{"compound": "KAlP₄O₁₂", "space_group": "C2/m, #12", "system": "holes", "method": "r2SCAN + spin-orbit coupling", "remark": "The holes are so heavy that they may hop rather than move in bands, which the calculation assumes", "maximum power factor divided by relaxation time at 300 K [×10¹⁰ W/(m K² s)]": 2.9, "maximum power factor divided by relaxation time at 600 K [×10¹⁰ W/(m K² s)]": 3.7, "maximum power factor divided by relaxation time at 900 K [×10¹⁰ W/(m K² s)]": 3.9}
{"compound": "Ba₃Sr₃As₄P₂", "space_group": "P6̄2m, #189", "system": "electrons", "method": "r2SCAN + spin-orbit coupling", "remark": "The undoped crystal's own electrons and holes change the coefficient by 10 μV/K or more up to 10¹⁸ per cm³ at 600 K and up to 10¹⁹ at 900 K, and the second set's often at heavier doping and lower temperature too. Those values hang on the gap, and on giving electrons and holes the same relaxation time. r2SCAN usually makes a gap too narrow. HSE06 gives these bands a gap of 0.87 eV", "maximum power factor per unit relaxation time (PF/τ) for Seebeck magnitudes ≥ 100 μV/K at 300 K [×10¹⁰ W/(m K² s)]": 5.7, "maximum power factor per unit relaxation time (PF/τ) for Seebeck magnitudes ≥ 100 μV/K at 600 K [×10¹⁰ W/(m K² s)]": 20, "maximum power factor per unit relaxation time (PF/τ) for Seebeck magnitudes ≥ 100 μV/K at 900 K [×10¹⁰ W/(m K² s)]": 46}
{"compound": "Al₆C₃N₂", "space_group": "R3̄m, #166", "method": "HSE06 + spin-orbit coupling", "thermopower S (undoped, a direction, 300 K) [μV K⁻¹]": -485, "thermopower S (undoped, a direction, 600 K) [μV K⁻¹]": -256, "thermopower S (undoped, a direction, 900 K) [μV K⁻¹]": -182, "c-axis Seebeck coefficient αc (undoped, T = 300 K) [μV K⁻¹]": -680, "c-axis Seebeck coefficient αc (undoped, T = 600 K) [μV K⁻¹]": -405, "c-axis Seebeck coefficient αc (undoped, T = 900 K) [μV K⁻¹]": -303}
{"compound": "β-NaFeO2-type LiInS₂", "method": "r²SCAN", "k²_max (thickness-shear mode) [%]": 4.2, "maximum effective transverse piezoelectric stress constant of a clamped thin film [C/m2]": 0.33, "largest energy harvesting figure of merit e31,f²/ε [GPa]": 1.5}
{"compound": "Zr2Te", "space_group": "Pnma", "method": "r²SCAN", "minimum Zr–Te interatomic distance [angstrom]": 2.86}
{"compound": "Sm₃(BO₃)S₃", "space_group": "P1̄, #2", "system": "at 300 K", "method": "r²SCAN", "a-axis κph within one 100 nm crystallite [W/m·K]": 2.6, "intragranular κ_lat along the b axis (grain size 100 nm) [W/m·K]": 1.7, "κL along c in a single 100 nm grain [W/m·K]": 2.0}
{"compound": "pyrochlore Tm₂V₂O₇", "method": "r2SCAN+U and HSE06", "static εr": 123.0}
{"compound": "norbergite-type Fe₃BO₆", "method": "r2SCAN+U", "magnetic moment [μ_B/atom]": 0.00}
{"compound": "spinel MgSc₂Se₄", "space_group": "Fd3̄m, #227", "system": "holes", "method": "HSE06 + spin-orbit coupling", "thermoelectric power at 900 K and a carrier density of 1e+18 cm⁻³ [μV K⁻¹]": 656, "thermoelectric power at 900 K and a carrier density of 1e+19 cm⁻³ [μV K⁻¹]": 458, "thermoelectric power at 900 K and a carrier density of 1e+20 cm⁻³ [μV K⁻¹]": 264, "thermoelectric power at 900 K and a carrier density of 1e+21 cm⁻³ [μV K⁻¹]": 105}
{"compound": "BaCu₂O₂", "space_group": "I4₁/amd, #141", "system": "Cu 2p core level, reference: copper, in space group 225", "method": "r²SCAN", "core-level binding energy referenced to the VBM [eV]": 932.53, "XPS chemical shift [eV]": -0.17, "initial-state CLS [eV]": -1.20, "final-state relaxation component of ΔBE [eV]": 1.03}
{"compound": "CsP₇", "space_group": "Pbcm, #57", "system": "at 600 K", "method": "r2SCAN+rVV10", "v_median of heat carriers along the axis of smallest κ [km/s]": 1.3, "median relaxation time τ of the heat carriers in the most thermally resistive direction [ps]": 3.2}
{"compound": "AgZnGaS3", "space_group": "Cm", "method": "r²SCAN", "average linear coefficient of thermal expansion (CTE) at 1000 K [ppm/K]": 8.5, "average linear coefficient of thermal expansion (CTE) at 1300 K [ppm/K]": 8.6}
{"compound": "LaCoSi₃", "space_group": "I4mm, #107", "method": "r²SCAN", "maximum phonon frequency [cm⁻¹]": 361, "mean vibrational frequency [cm⁻¹]": 229, "Debye temperature ΘD based on the mean phonon frequency ⟨ω⟩ [K]": 439, "largest phonon DOS gap [cm⁻¹]": 16, "vibrational energy at 0 K [meV per atom]": 42.6, "constant-volume specific heat (Cv, 298 K) [J g⁻¹ K⁻¹]": 0.395}
{"compound": "half-Heusler ScPtSb", "space_group": "F4̄3m, #216", "method": "r²SCAN", "constant-volume specific heat (Cv, 298 K) [J g⁻¹ K⁻¹]": 0.196}
{"compound": "Ca4Ag3F12", "space_group": "Im-3", "method": "r²SCAN", "remark": "without LO-TO splitting", "highest phonon wavenumber at q = 0 (without LO–TO splitting) [cm⁻¹]": 402}
{"compound": "TbBi₂O₄I", "space_group": "P4/mmm, #123", "system": "at 600 K", "method": "r²SCAN", "median mean free path (MFP) of heat-conducting phonons [nm]": 7.1, "median group velocity of heat-carrying phonons [km/s]": 2.0, "median phonon scattering time for heat-carrying modes [ps]": 4.4}
{"compound": "Zr₃Ni₄Ge₄", "space_group": "Immm, #71", "system": "holes", "method": "r2SCAN + spin-orbit coupling", "remark": "The undoped crystal's own electrons and holes change the coefficient by 10 μV/K or more up to 10²⁰ per cm³ at 300 K, up to 10²¹ at 600 K and up to 10²¹ at 900 K, and the second set's often at heavier doping and lower temperature too. Those values hang on the overlap, and on giving electrons and holes the same relaxation time. HSE06 gives these bands no gap", "thermoelectric power at 900 K and a carrier density of 1e+18 cm⁻³ [μV K⁻¹]": 12, "thermoelectric power at 900 K and a carrier density of 1e+19 cm⁻³ [μV K⁻¹]": 12, "thermoelectric power at 900 K and a carrier density of 1e+20 cm⁻³ [μV K⁻¹]": 13, "thermoelectric power at 900 K and a carrier density of 1e+21 cm⁻³ [μV K⁻¹]": 19}
{"compound": "Ag₃MnF₇", "space_group": "Cm, #8", "method": "r2SCAN+U", "volume per atom [Å³ per atom]": 13.8}
{"compound": "MgTiF₆", "space_group": "R3̄, #148", "system": "holes", "method": "r2SCAN + spin-orbit coupling", "remark": "The holes are so heavy that they may hop rather than move in bands, which the calculation assumes", "maximum power factor divided by relaxation time at 300 K [×10¹⁰ W/(m K² s)]": 24, "maximum power factor divided by relaxation time at 600 K [×10¹⁰ W/(m K² s)]": 29, "maximum power factor divided by relaxation time at 900 K [×10¹⁰ W/(m K² s)]": 30}
{"compound": "CaGeF₆", "space_group": "R3̄, #148", "method": "r²SCAN", "minimum Ge–F interatomic distance [angstrom]": 1.80, "minimum Ca–F interatomic distance [angstrom]": 2.26}
{"compound": "α-ZnP₂", "system": "at 600 K", "method": "r²SCAN", "phononic part of the thermal conductivity for heat flow along the crystallographic a axis [W/m·K]": 9.3, "b-direction phonon thermal conductivity kph [W/m·K]": 9.3, "c-axis phonon thermal conductivity kph [W/m·K]": 8.2}
{"compound": "Hf₂Te", "space_group": "C2/m, #12", "system": "at 600 K", "method": "r²SCAN", "50% thermal conductivity accumulation frequency at 100 nm grain size [cm⁻¹]": 44, "90% thermal conductivity accumulation frequency at 100 nm grain size [cm⁻¹]": 109}
{"compound": "YF₃", "space_group": "P3̄c1, #165", "system": "holes", "method": "r2SCAN + spin-orbit coupling", "thermoelectric power at 900 K and a carrier density of 1e+18 cm⁻³ [μV K⁻¹]": 824, "thermoelectric power at 900 K and a carrier density of 1e+19 cm⁻³ [μV K⁻¹]": 626, "thermoelectric power at 900 K and a carrier density of 1e+20 cm⁻³ [μV K⁻¹]": 428, "thermoelectric power at 900 K and a carrier density of 1e+21 cm⁻³ [μV K⁻¹]": 235}
{"compound": "ZnNi₂IrO₆", "space_group": "R3, #146", "method": "r2SCAN+U and HSE06", "largest longitudinal component of the piezoelectric stress tensor in any direction [C/m2]": 1.72, "maximum longitudinal piezoelectric coefficient d33* [pC/N]": 18.2, "max. shear d coefficient [pC/N]": 34.6, "hydrostatic charge coefficient dh (absolute value) [pC/N]": 3.2, "maximum longitudinal piezoelectric voltage coefficient [mV m/N]": 78.6, "maximum k_t² [%]": 6.2}